r²SCAN gives Os4CoWSc2B2 (No. 10) a formation energy from the elements of -0.44 eV atom⁻¹.